Computed values

SevenNet-0 (machine-learned potential) predicts that Li2MgBr4 (Cmmm) (-0.8% uniaxial strain along [010]) has an energy relative to the unstrained cell of 0.094 meV/atom and a uniaxial stress, positive in tension of -0.157 GPa.